{"formula": "bulk HfF4", "sg": "C2/c", "case": "etch reaction HfF4(s) + PMe3(g) → HfF4(PMe3)(g)", "xc": "RPBE//r2SCAN+rVV10", "remark": "only r2SCAN+rVV10 has a lab check's verdict", "overall reaction energy per removed atom [eV]": -0.09}
{"formula": "polar orthorhombic (Pca21) ZrO2 with Ti on 6.25% of the cation sites", "case": "(001) film at +1% biaxial strain, one quasi-random Zr30Ti2O64 cell, single domain, axis 1 the long one and 3 along the polarization as counted from fluorite", "xc": "DFT-LDA", "remark": "not checked against measurements", "effective thin-film piezoelectric coefficient d33,f (substrate-clamped, along the surface normal) [pm/V]": -7.39}
{"formula": "single Ir adatom on a free-standing h-BN monolayer containing a single B vacancy", "xc": "RPBE on r2SCAN+rVV10 geometries", "remark": "the same calculation in r2SCAN+rVV10 missed its lab check", "E_sheet + E_free atom − E_sheet+atom at the most stable site [eV]": 8.62, "ΔETS for atom permeation, referenced to the gas-phase atom [eV]": -6.38, "ΔE_min (ref. adatom on pristine sheet) [eV]": -8.38, "transition-state energy of through-layer migration, adatom on the pristine layer as reference [eV]": -6.15}
{"formula": "electron-impact ion-pair formation from gas-phase Co(SiCl3) giving Co⁺ + SiCl3⁻", "xc": "CCSD(T)//ωB97X-D3(BJ)", "remark": "not checked against measurements", "thermochemical threshold Eth(0 K) [eV]": 7.29}
{"formula": "F-for-O substitution in the TiN(001)/a-HfO2/TiN(001) stack", "case": "N = 8.6×10¹³ cm⁻², 2.0 Å from the electrode's outermost plane at interface 1, site with 2 Hf and 1 Ti bonds", "xc": "HSE", "remark": "one site in one model; only its sign was checked against measurements", "change in the barrier to electrons at the gate electrode (positive when the effective work function goes up) [eV]": -0.15}
{"formula": "an O vacancy near the interface of amorphous HfO2 on amorphous InGaZnO4", "case": "2.7 Å into the amorphous InGaZnO4 from interface 1, at a site bonded to 1 Ga + 1 In + 1 Zn", "xc": "HSE", "remark": "one site in one model; one charge is only metastable; the glass itself may hold the carrier; a lower structure may be missing; this method missed its lab check", "ε(+2/+1) − E_VBM, a-InGaZnO4 [eV]": 2.99, "EC − Et (+2/+1, a-InGaZnO4) [eV]": -0.37, "ε(+2/+1) − E_VBM, a-HfO2 [eV]": 2.74, "EC − Et (+2/+1, a-HfO2) [eV]": 2.81, "ε(+2/0) − E_VBM, a-InGaZnO4 [eV]": 2.72, "EC − Et (+2/0, a-InGaZnO4) [eV]": -0.10}
{"formula": "O adatom on the Ru(0001) surface with an initial O areal density of 5.0 nm⁻²", "case": "supercell area of 1.59 nm²", "xc": "RPBE//rev-vdW-DF2", "remark": "the same calculation in rev-vdW-DF2 missed its lab check on clean surfaces; the clean surface's cell may differ in width", "shift in adsorption energy vs. the clean surface (positive if weaker) [eV]": 0.58}
{"formula": "solid Ti2(OiPr)6Cl2", "case": "molecular solid, SG P43212, 4 f.u./primitive cell", "xc": "rev-vdW-DF2", "remark": "this method missed its lab check on differences between like compounds; melting and decomposition are ignored; this method overstates metal-organics' vapor pressures, on average over tenfold; a very soft mode may overstate the entropy and pressure; this functional's sublimation energies depend on the pseudopotentials", "log10 of the 0 °C saturation vapor pressure in Pa": -1.5, "log10 of the 25 °C saturation vapor pressure in Pa": 0.3, "log10 of the 50 °C saturation vapor pressure in Pa": 1.8, "log10 of the 100 °C saturation vapor pressure in Pa": 4.1, "temperature for a sublimation pressure of 1 Torr [K]": 330}
{"formula": "initially clean wurtzite-structure ZnO(10-10) after S-for-O substitution at 1.5 nm⁻²", "case": "1.34 nm² supercell", "xc": "r2SCAN+rVV10", "number of cleaved back bonds in the supercell": 0.0}
{"formula": "hexagonal lanthana", "sg": "P-3m1", "case": "Ti at the La position, in the q = +1 charge state", "xc": "r²SCAN", "mean Bader charge per atom for 4 O atoms lying 1.8 Å from the defect center [e]": -1.29, "mean Bader charge per atom for 3 La atoms lying 3.4 Å from the defect center [e]": 2.09, "mean Bader charge per atom for 3 O atoms lying 3.5 Å from the defect center [e]": -1.41, "mean Bader charge per atom for 5 La atoms lying 4.0 Å from the defect center [e]": 2.11}
{"formula": "β-Ga2O3", "sg": "C2/m", "case": "C on O's site next to interstitial H, charge -1, at a 3-fold site of O, Cs symmetry, local vibrational mode: the 2nd highest of 4, a bend or wag of H across its bond to C", "xc": "r²SCAN", "KE(defect H)/KE(mode)": 0.55, "KE(defect C)/KE(mode)": 0.41}
{"formula": "single W adatom on monolayer h-BN", "xc": "rev-vdW-DF2", "remark": "the same calculation in r2SCAN+rVV10 missed its lab check on barriers", "lowest-barrier direction's hop activation energy [eV]": 0.008}
{"formula": "hydrogen-passivated Si0.5Ge0.5(100)-2×1 surface with a single H bonded to every dimer atom", "case": "etch step F2(g) → F (on the site's neighbour Ge) + F (on the site's neighbour Ge), with the surface's Ge-Ge parted (the first reaction of F2 near the Si-Ge back bond of (*Ge)(*GeH)(*Si)SiH), at a site with one Si that starts bonded to H at 1.49, Si at 2.36, Ge at 2.40 and Ge at 2.45 Å, 1.22 nm² cell", "xc": "RPBE//r2SCAN+rVV10", "remark": "not checked against measurements; one random arrangement of the alloy", "ΔE (separated reactants → product) [eV]": -3.82}
{"formula": "the reaction Ru(C2H5)F4* + H* → RuF4* + C2H6* on Al-terminated RuAl(100)", "xc": "harmonic transition-state theory on rev-vdW-DF2", "remark": "this method missed its lab check on barriers; the saddle is only one stage's, and another may be higher; a much lower path may exist; DFT didn't follow the whole path", "log10 of the forward reaction rate per site in s⁻¹ at unit coverages and 200 °C": -1.3, "log10 of the forward reaction rate per site in s⁻¹ at unit coverages and 300 °C": 1.2, "log10 of the forward reaction rate per site in s⁻¹ at unit coverages and 400 °C": 2.9, "log10(k_rev/s⁻¹) at 300 °C, per site at unit coverages": -2.2}
{"formula": "interstitial Sn in amorphous Al2O3", "case": "lowest-energy site per supercell, averaged over supercells", "xc": "DD-PBE0 on r2SCAN geometries", "remark": "not checked against measurements; a learned potential made the glass; this method may prefer other sites", "(4+/2+) charge transition level above the VBM [eV]": 2.60, "(2+/0) charge transition level above the VBM [eV]": 5.12}
{"formula": "Ge_Si defect in the topmost plane of the Si-terminated (011) surface of PtSi", "case": "b < a < c setting", "xc": "BEEF-vdW on rescaled rev-vdW-DF2 geometries", "remark": "the same calculation in rev-vdW-DF2 missed its lab check on pure metals", "substitutional energy of Ge at the Si site (μ_Ge and μ_Si from the pure solids) [eV]": -0.35, "segregation energy ΔE_seg referenced to a like site 5.1 Å beneath the surface (negative values favour this site) [eV]": -0.81}
{"formula": "Mn in the Σ = 5 (210) symmetric tilt boundary of fcc Rh, tilt axis [001]", "case": "occupying Rh lattice sites, 1.24 solutes per nm²", "xc": "PBEsol + Landauer transport", "remark": "the same calculation in r2SCAN missed its lab check on pure metals' clean boundaries; what a magnetic solute adds depends strongly on the functional; may not be converged", "segregation-induced change in GB specific resistance [fΩ m²]": 0.040, "specific resistance (resistance × area) [fΩ m²]": 0.357, "mean probability of electron backscattering at the interface [%]": 45.5, "Landauer conductance divided by cross-sectional area [×10¹⁵ S/m²]": 1.275}
{"formula": "organosilicate glass (SiCOH) with 25% of the bridging O atoms replaced by CH2 (Si32C16O48H32 supercell)", "case": "reaction Si-C + NH3 → Si-NH2 + H-C of one molecule with one Si-C bond, TS at a single typical site (before reaction: bond length 1.87 Å, Si under attack with 2 O and 2 C neighbors, departing C with 2 H and 2 Si at 109°, 110° and 111° to the bond)", "xc": "r2SCAN+rVV10", "remark": "the glass is a bond-switching model", "imaginary frequency (rest of the glass fixed) [1/cm]": 1261, "Si–C distance (attacked atom to leaving atom) [Å]": 2.55, "separation between the Si under attack and the incoming molecule's N [Å]": 1.89, "internuclear distance r from the transferred H to the N of the attacking molecule [Å]": 1.22, "C···H distance (leaving atom to transferred atom) [Å]": 1.43}
{"formula": "amorphous In-Ga-Zn oxide (In:Ga:Zn = 5:1:3)", "case": "Zn atom (bonded to 5 O at 1.93 to 2.37 Å), defect-free, quenched sample 2", "xc": "r2SCAN with semicore states", "remark": "such values missed their lab check; a learned potential made the glass", "⁶⁷Zn quadrupole coupling C_Q (eQV_zz/h) [MHz]": 16.6}
{"formula": "Si42C10O64 model of amorphous silicon oxycarbide containing 9 at.% carbon and no hydrogen", "case": "one NH3 molecule", "xc": "rev-vdW-DF2 on r2SCAN+rVV10 geometries", "remark": "not checked against measurements; the glass is a bond-switching model; for the intact gas, which may also react with the glass", "median over 5 cells of the minimum solution energy (relative to the free gas, negative if bound) [eV]": -1.07}
{"formula": "Ga-Zn-O in the amorphous phase (Ga:Zn at. ratio 1:2)", "case": "O atom (bonded to 1 Ga and 2 Zn; 3.13 Å from the defect) at interstitial H (charge -1; as H on metal; nearest metals Zn at 1.6 Å, Zn at 1.6 Å, Zn at 2.6 Å, Zn at 2.8 Å and Zn at 3.5 Å)", "xc": "r²SCAN", "remark": "not checked against measurements; a learned potential made the glass; usually not the lowest form at this charge; includes a lasting rearrangement of the glass; without the cell's charged background, about 0.2 eV higher per unit of positive charge; with the core hole its sign may differ", "initial-state ΔBE(O 1s) vs. the O mean in the defect-free film [eV]": -0.43, "initial-state chemical shift of the O 1s XPS binding energy from the same atom's defect-free value [eV]": -0.33}
{"formula": "isolated neutral Li–Al atom pair", "case": "zero of energy at infinitely separated atoms, lowest electronic state obtained", "xc": "scalar-relativistic LDA", "remark": "not checked against measurements", "pair potential V(r) at r = 0.25 Å [eV]": 639.8, "pair potential V(r) at r = 0.3 Å [eV]": 455.2, "pair potential V(r) at r = 0.35 Å [eV]": 339.8, "pair potential V(r) at r = 0.4 Å [eV]": 257.4, "pair potential V(r) at r = 0.45 Å [eV]": 195.4, "pair potential V(r) at r = 0.5 Å [eV]": 148.6}
{"formula": "the aqueous equilibrium [Co(NH3)(H2O)5]³⁺ ⇌ [Co(NH3)(OH)(H2O)4]²⁺ + H⁺", "xc": "LC-ωPBE-D3(BJ)/SMD//B3LYP-D4 with no outer waters and a literature proton hydration energy", "remark": "the same calculation in ωB97M-V/SMD missed its lab check; the method's mean absolute error on like measurements is 4.1 log units", "pK_a at 25 °C": -3.7}
{"formula": "bare Mo(110)", "case": "O atom (in C8H10O2Ru; bonded to C, and to Mo of the surface) of reacted tricarbonyl(2,3-dimethylbutadiene)ruthenium (split into C8H10O2Ru (on Mo) and CO (on Mo)), coverage 0.89 per nm²", "xc": "r2SCAN ΔSCF on r2SCAN+rVV10 geometries", "remark": "not checked against measurements; other products may be lower", "O 1s XPS chemical shift with respect to O bound to C in gas-phase Ru(DMBD)(CO)3, aligned to the vacuum level by adding the adsorbate-free surface's work function [eV]": -3.80, "initial-state part of the O 1s shift (relative to O bonded to C in gaseous Ru(dmbd)(CO)3, after adding the adsorbate-free surface's work function) [eV]": -0.59, "final-state (screening) part of the O 1s shift (relative to O bonded to C in gaseous Ru(dmbd)(CO)3, after adding the adsorbate-free surface's work function) [eV]": -3.21}